- Cu3Au-type VIr₃: RPA@PBEsol (remark: doubtful: it includes the strain energy of another functional's geometry) enthalpy of formation -0.50 eV per atom
- Sn₄SSe₂Te (space group P4/mmm): r²SCAN enthalpy of formation -0.34 eV per atom